DFT results

amorphous InGaZnO4 of low density (5.24 g/cm³), Zn atom (bonded to 4 O at 1.92 to 2.01 Å), defect-free, quenched sample 1 | HSE06 on r²SCAN geometries (remark: such values missed their lab check; a learned potential made the glass; the sign means little, as η is near 1) | ⁶⁷Zn NMR quadrupolar coupling parameter C_Q: 21.0 MHz